Computed values

According to HSE06, Ir4Ni4Pd (I4/mmm) has a volume per atom of 13.1 Å3/atom.